Computed values

formula & symmetry & system & functional & remark & result \\
\hline
Al2SeSTe & Cc & - & MS0 & - & average volume per atom 27.7 A^3/atom \\
Sc$_2$AuAg$_3$ & #99 & zirconium incorporated on the scandium sublattice (next to 9 Ag and 1 Au), substitution level 1/8 & r²SCAN & - & DOS near E$_F$ (about ±0.4 eV) 0.372 states/eV per atom \\
PbSn$_5$Se$_6$ & #12 & (010) surface plane, 19.0 Å thin film & HSEsol+SOC & doubtful: the gap is so narrow that the bands may be crossed or inverted & computed min. direct gap 0.074 eV \\
BaTa$_4$O$_6$ & #123 & potassium incorporated on the barium sublattice, substitution level 1/4 & r²SCAN & - & substitution energy E$_{sub}$ 1.44 eV \\
InCrS$_3$ & - & nanosheet & PBEsol+SOC & - & largest on-site spin moment 2.916 Bohr magnetons; magnitude of the largest atomic orbital magnetic moment 0.024 Bohr magnetons \\
Zr$_2$CSi & #31 & (100) surface plane, 4.8 Å thin film & TM & doubtful: it includes the strain energy of another functional's geometry & E$_{surf}$ 2.17 J/m² \\
VRh6Ga & P4/mmm & Ag substituting for Rh (next to 8 Rh and 4 V), 1 in 24 & r²SCAN & - & lattice parameter a 3.814 angstrom; c-axis length 7.536 angstrom; mean dopant–neighbour distance over the 12 closest atoms 2.704 angstrom; volume change per atom 0.640 % \\
SrZnSb$_2$ & #139 & (100) surface plane, 10.9 Å thin film & r²SCAN & - & mean nearest-neighbour (NN) spacing 2.932 angstrom; slab thickness between the outermost nuclei 9.225 angstrom; minimum interatomic distance 2.602 angstrom \\
NaBTiO$_4$ & #82 & (100) surface plane, 7.4 Å thin film & r²SCAN & - & valence band maximum below the vacuum level 5.41 eV \\
ScTiCu$_4$Al$_2$ & #141 & (110) surface plane, 8.6 Å thin film & GGA-PBEsol & - & WF 4.21 eV \\
PdAg$_2$ & #62 & - & SOGGA & - & DOS near E$_F$ (about ±0.4 eV) 0.383 states/eV per atom \\
MgLa$_2$Al$_7$ & #115 & silicon incorporated on the aluminum sublattice (site 2 of 5), substitution level 1/28 & r²SCAN & - & lattice parameter a 4.405 angstrom; c-axis length 11.23 angstrom; mean dopant–neighbour distance over the 4 closest atoms 2.592 angstrom; volume change per atom -0.187 % \\
Zn$_2$GaPN$_4$ & #31 & - & r²SCAN & - & average volume per atom 10.6 A^3/atom \\
chalcopyrite CdSiAs$_2$ & - & germanium incorporated on the cadmium sublattice, substitution level 1/10 & SG4 & - & computed E$_{gap}$ (HOMO-LUMO) 0.180 eV \\
HfZrTaTe$_6$ & #8 & - & SCAN+rVV10 & - & DOS near E$_F$ (about ±0.4 eV) 0.434 states/eV per atom \\
Mo$_3$RuC$_2$N$_2$ & #164 & tin incorporated on the molybdenum sublattice (next to 3 C and 3 N), substitution level 1/12 & r²SCAN & - & lattice parameter a 2.918 angstrom; c-axis length 11.22 angstrom; mean dopant–neighbour distance over the 6 closest atoms 2.325 angstrom; volume change per atom 2.124 % \\
HfSn$_3$S$_6$Se$_2$ & #12 & bromine incorporated on the sulfur sublattice (next to 3 Sn), substitution level 1/12 & r2SCAN+D3(BJ)-ATM & - & computed largest gap near E$_F$ 0.493 eV; computed E$_{gap}$ (HOMO-LUMO) 0.000 eV \\
ordered In$_{0.6}$Ga$_{0.4}$Te & #12 & - & MACE-MPA-0 (machine-learned potential) & - & Hill-averaged shear modulus G$_H$ 18.11 GPa; VRH Young's modulus 47.04 GPa; elastic constant C$_{11}$ 61.90 GPa; elastic constant C$_{12}$ 25.23 GPa; elastic constant C$_{13}$ 29.66 GPa; elastic constant C$_{33}$ 58.32 GPa \\
half-Heusler HfRhAs & F-43m & Y substituting for Hf, 1 in 8 & GGA-PBEsol & - & substitution energy E$_{sub}$ 0.27 eV \\
Ta$_2$V$_3$Sn & #194 & neutral antisite tantalum on the tin sublattice, pure-element reservoirs, 36-atom supercell & r2SCAN+SOC & doubtful: it includes the strain energy of another functional's geometry & E$_{form}$ -0.45 eV \\
stannite Cu$_2$CdSiTe$_4$ & #121 & palladium incorporated on the cadmium sublattice, substitution level 1/4 & DFT-LDA & doubtful: it includes the strain energy of another functional's geometry & substitution energy E$_{sub}$ 0.66 eV \\
ordered Ta$_{1.5}$Nb$_{1.5}$Mo & #166 & - & PET-OMat-S (machine-learned potential) & - & average volume per atom 17.5 A^3/atom \\
YIrZn & #157 & - & r2SCAN+SOC & - & DOS near E$_F$ (about ±0.4 eV) 0.466 states/eV per atom \\
Ta$_2$RuPdSn$_2$ & #122 & - & r2SCAN+rVV10 & - & computed band gap 0.92 eV \\
Cs$_2$MgMnF$_6$ & #123 & - & PBEsol+U & - & largest on-site spin moment 4.264 Bohr magnetons; hole conductivity effective mass (directional harmonic mean) 1.797 m0 \\
Rh6PtGa & C2/m & neutral Ga vacancy, 32-atom cell & r²SCAN & - & DOS near E$_F$ (about ±0.4 eV) 1.193 states/eV per atom \\
ordered BaSe$_{0.5}$Te$_{0.5}$ & #123 & (110) surface plane, 10.1 Å thin film & HSE & - & CBM depth below vacuum 2.21 eV \\
CaPtZn$_3$ & - & slab cut parallel to the (110) plane, thickness ≈ 10 Å, indexed as {112} in the underlying tetragonal cell & GGA-PBEsol & - & DOS near E$_F$ (about ±0.2 eV) 0.398 states/eV per atom \\
ordered Hf$_{0.5}$Ti$_{0.5}$Ni & #11 & (010) surface plane, 7.9 Å thin film & HISS & doubtful: it includes the strain energy of another functional's geometry & E$_{surf}$ 2.31 J/m² \\
Al$_2$BP$_2$As & #156 & (11$\bar{2}$0) surface plane, 5.5 Å thin film & HSE & - & computed min. direct gap 0.450 eV \\
pseudobrookite-type Sc$_2$TiO$_5$ & - & - & SCAN & doubtful: it includes the strain energy of another functional's geometry & E$_f$ -3.73 eV per atom \\
NiAgCu$_4$Al$_2$ & #160 & neutral antisite aluminum on the silver sublattice, 32-atom simulation cell & GGA-PBEsol & - & DOS near E$_F$ (about ±0.4 eV) 0.312 states/eV per atom \\